## Mn_4 cluster supported on a WS2 monolayer, no chemical reaction with the support
PBEsol results
remark: the same calculation in r2SCAN+rVV10 missed its lab check
energy of the heaped or upright form less the flat-lying form: -0.03 eV